Simulation summary

Task: estimate the r²SCAN ΔSCF on r²SCAN+rVV10 geometries result for a surface Hf atom (bonded to 6 O, and to Br of the adsorbate; 1.6 Å below the adsorbate-free surface's top heavy atom; one of 3 alike) beside intact adsorbed HfBr4 on hydroxylated monoclinic HfO2(-111), with 2.3 terminal OH and 2.3 bridging OH per nm² (coverage 0.76 per nm²) (remark: its lab check passed, but had no case like this; its calibration, in a metal, may not carry over; at best metastable, as a reacted form is lower; a bond of the surface opens; less sure for a transition metal in a compound).
Answer: Hf 4f7/2 core-level binding energy (CLBE, from the surface's pre-adsorption vacuum level, aligned to one measured peak) 21.46 eV